[DFT (r2SCAN)] SnSe2 (space group Pa-3): ρ = 5.161 g/cm3, mean NN distance = 2.595 Å, cell parameter a = 7.088 Å, average of the 6 shortest interatomic distances from the Sn site = 3.017 Å; vs experimental value: SnSe2 (trigonal, P-3m1): density 6.01 g/cm³
[DFT (PBEsol)] MnRhF₆ (space group R-3, no. 148) (remark: not the ground state): ρ = 4.642 g/cm3, mean NN distance = 1.922 Å, cell parameter a = 4.999 Å, c-axis lattice parameter = 13.48 Å, average of the 6 shortest interatomic distances from the Mn site = 1.915 Å
[DFT (r2SCAN)] Zr₂CrMnFe₂ (space group C2/m, no. 12) (remark: doubtful): ρ = 7.145 g/cm3, mean NN distance = 2.668 Å, cell parameter a = 8.720 Å, b-axis length = 5.078 Å, c-axis lattice parameter = 5.075 Å, β (conventional cell) = 123.9 °
[DFT (r2SCAN)] Co₄Ni₂AlIn₅ (space group I4/mmm, no. 139) (remark: doubtful: the cells may be in different spin or electronic states, so their differences needn't come from the stated change): ρ = 9.234 g/cm3, mean NN distance = 2.627 Å, cell parameter a = 4.229 Å, c-axis lattice parameter = 19.19 Å, avg. distance from Al to its 8 NNs = 2.574 Å, avg. distance from In to its 8 NNs = 2.668 Å
[hybrid DFT (HSE06)] Na₂In₂S₃Se (space group C2, no. 5): ρ = 3.372 g/cm3, mean NN distance = 2.558 Å, cell parameter a = 12.36 Å, b-axis length = 6.437 Å, c-axis lattice parameter = 6.504 Å, β (conventional cell) = 120.9 °
[DFT (r2SCAN)] Sc4HfZrN4 (space group C2/m): ρ = 5.970 g/cm3, mean NN distance = 2.209 Å, cell parameter a = 5.511 Å, b-axis length = 9.778 Å, c-axis lattice parameter = 5.511 Å, β (conventional cell) = 108.7 °
[DFT (r2SCAN)] BaSrLaCa₃ (space group I4/mmm, no. 139): ρ = 2.823 g/cm3, mean NN distance = 3.901 Å, cell parameter a = 6.338 Å, c-axis lattice parameter = 28.36 Å, avg. distance from Sr to its 14 NNs = 4.144 Å, avg. distance from La to its 14 NNs = 4.143 Å
[DFT (r2SCAN)] Cd2Zn4Se4STe (space group P1): ρ = 5.322 g/cm3, mean NN distance = 2.458 Å, cell parameter a = 6.758 Å, b-axis length = 7.148 Å, c-axis lattice parameter = 7.164 Å, avg. distance from Cd to its 4 NNs = 2.641 Å
[DFT (r2SCAN)] CaZnGeS₄ (space group I-4, no. 82): ρ = 3.252 g/cm3, mean NN distance = 2.336 Å, cell parameter a = 6.353 Å, c-axis lattice parameter = 7.750 Å, average of the 4 shortest interatomic distances from the Ca site = 2.945 Å
[DFT (r2SCAN)] W2Ta (space group Cmcm): ρ = 18.41 g/cm3, mean NN distance = 2.732 Å, cell parameter a = 3.206 Å, b-axis length = 13.63 Å, c-axis lattice parameter = 4.528 Å, average of the 8 shortest interatomic distances from the Ta site = 2.795 Å
[DFT (r2SCAN)] Sc₄Al₃ (space group P6/mmm, no. 191): ρ = 3.054 g/cm3, mean NN distance = 2.836 Å, cell parameter a = 5.464 Å, c-axis lattice parameter = 5.483 Å, mean distance between the Sc site and its first-shell neighbors = 3.228 Å
[DFT (PBEsol)] Sc₂InYN₄ (space group P2/m, no. 10): ρ = 5.900 g/cm3, mean NN distance = 2.272 Å, cell parameter a = 5.620 Å, b-axis length = 3.273 Å, c-axis lattice parameter = 5.688 Å, β (conventional cell) = 109.9 °
[DFT (r2SCAN)] CsTlHfF₆ (space group P312, no. 149): ρ = 4.913 g/cm3, mean NN distance = 2.206 Å, cell parameter a = 6.631 Å
[DFT (PBEsol)] Pr₂Co₃CuB₄ (space group C222, no. 21): ρ = 7.744 g/cm3, mean NN distance = 2.151 Å, cell parameter a = 4.959 Å, b-axis length = 9.855 Å, c-axis lattice parameter = 4.962 Å, avg. distance from Co to its 4 NNs = 1.988 Å
[DFT (r2SCAN)] Co₂GaGe (space group Fm-3m, no. 225), under biaxial strain of +1.5% in the (001) plane: ρ = 9.029 g/cm3, mean NN distance = 2.496 Å, minimum first-shell coordination distance d_min of Co = 2.496 Å, longest Co bond length in the first coordination shell = 2.496 Å, lattice strain perpendicular to the (001) planes = -1.460 %
[DFT (r2SCAN)] RhPtCu2Te8 (space group C2/m): ρ = 7.821 g/cm3, mean NN distance = 2.636 Å, cell parameter a = 10.72 Å, b-axis length = 7.947 Å, c-axis lattice parameter = 8.840 Å, β (conventional cell) = 125.4 °